* fluorinated monoclinic HfO2(-111) at a coverage of 18.3 F nm⁻², one impact of a neutral 35 eV Ar atom, incident along the normal, aimed at a point 0.1 Å from the highest Hf atom, on a line that passes 0.54 Å from F 1.8 Å above the top and 0.10 Å from Hf at the top, slab at 0 K: r2SCAN molecular dynamics (remark: one trajectory, not a mean) max. recoil KE of any F slab atom 19.20 eV
* platinum (Pt) [Fm-3m], F at a vacancy trap site, F neighboring 12 Pt, incl. vacancy formation, μ_F from HF with H2 as product: r2SCAN+rVV10 on rescaled r2SCAN geometries (remark: not checked against measurements; run without spin, though r2SCAN would give the crystal moments) energy of solution ΔE_sol (ZPE not included) 3.07 eV, energy of dissolution (r2SCAN ZPVE included) 2.98 eV
* the gas-phase reaction InMe2(dmp) + NH3 → InMe2(NH2) + NMe2Pr, dmp: 3-dimethylaminopropyl: PBE0-D3(BJ) (remark: not checked against measurements; the barrier from the reactants' complex may be much higher) one-step activation enthalpy at 298 K relative to the separated reactants 101.5 kJ/mol, activation entropy at 298 K and 1 bar for a single step, relative to separated reactants -154 J/(mol K)
* dimerized Si(100)-(2×1) surface saturated with one H atom per dimer atom, (cyclopentadienyl)trimethoxohafnium adsorbed, 1.18 nm² periodic slab, gas held at 10 Pa: transition-state theory on optB88-vdW//r2SCAN+rVV10 (remark: not checked against measurements) log10 of the fractional coverage of physisorbed or chemisorbed intact molecules in equilibrium with the gas at 250 °C, not counting reactions -9.3
* unimolecular dissociation pathway Zn(OH)2⁻ → OH⁻ + Zn(OH) in vacuum: ωB97M-V//ωB97X-D3(BJ) (remark: not checked against measurements) dissociation energy (T = 0 K) 2.69 eV
* an O vacancy near the interface of SiO2 on the polar faces of 4H-SiC, 4.0 Å into the amorphous SiO2 from interface 1, the Si face, (0001), of 4H-SiC against SiO2, at a site bonded to 2 Si: HSE06 (remark: one site in one model; one charge is only metastable; a nearby site is lower; a lower state of another sort isn't counted; this method missed its lab check) +2/0 CTL referenced to the VBM of amorphous SiO2 2.12 eV, Ec − E(+2/0), amorphous SiO2 5.35 eV
* dissociative ionization of gas-phase WOBr4 by electron impact to give WOBr3⁺ + Br + 2e⁻: PBE0-D3(BJ)//ωB97X-D3(BJ) (remark: not checked against measurements) reaction threshold energy from thermochemistry at 0 K 9.91 eV
* La- and Nb-codoped o-ZrO2 (Pca2₁), La at 6.25% and Nb at 6.25% of the cation sublattice, (001) film, +2% biaxial strain, one Zr28La2Nb2O64 SQS: LDA (remark: not checked against measurements) a-axis lattice parameter 5.335 angstrom, unit-cell edge b 5.153 angstrom, unit-cell edge c 4.996 angstrom